Crystal & Space group & Case & Method & Remark & Result \\
\hline
HfMn$_2$Ru$_2$Ti$_2$Zr & P-4m2 & - & MACE-MPA-0 (machine-learned potential) & - & E$_{mix}$ (ref. ZrTiMnRu and HfTiMnRu, both F-43m) 0.015 meV per atom \\
In5Al2As7 & P1 & neutral In-on-As antisite (site 6 of 7), 28-atom cell & HSE06 hybrid DFT & doubtful & total spin moment per cell 0.000 μB \\
C$_3$Si$_{12}$Sn & Fmm2 & - & DFT (PBEsol) & - & heat of formation 0.27 eV/atom \\
Li2MgRuO4 & P2/m & neutral Li-on-Ru antisite, 32-atom cell, from the pure elements & r2SCAN meta-GGA & - & formation enthalpy -0.99 eV \\
AlAu$_4$Pd & Amm2 & Ag$_\text{Pd}$ center, site fraction 1/6 & HSE06 hybrid DFT & - & density of electronic states g(E) within roughly 0.4 eV on either side of the Fermi level 0.277 states/eV per atom \\
IrB & - & (100) film, about 8 Å thick & HSE06 hybrid DFT & doubtful & density of electronic states g(E) within roughly 0.2 eV on either side of the Fermi level 0.350 states/eV per atom \\
MoCoNi2 & Cmcm & (001) surface, 8.3 Å film & HSE06 hybrid DFT & - & density of electronic states g(E) within roughly 0.2 eV on either side of the Fermi level 0.565 states/eV per atom \\
TaTiCo5Ru & Pmm2 & - & r²SCAN+rVV10 & doubtful: it includes the strain energy of another functional's geometry & heat of formation -0.02 eV/atom \\